Computed values

antiperovskite La3InN (space group Pm-3m), neutral In vacancy, 40-atom cell by AM05 => N(E) within ~0.4 eV of E_F 0.713 states/eV per atom
Zr3CN (space group R-3) by DFT-PBEsol => N(E) within ~0.4 eV of E_F 0.596 states/eV per atom
CeIr2Si2 (space group Cmme), Ge incorporated on the Si sublattice (5-fold site), 1 of 12 replaced by DFT-r2SCAN => N(E) within ~0.4 eV of E_F 0.779 states/eV per atom, spin polarisation near the Fermi level 34.10 %, highest spin magnetic moment among all atomic sites 0.555 Bohr magnetons
Li2AuGa (space group F-43m) by DFT-PBE => N(E) within ~0.4 eV of E_F 0.295 states/eV per atom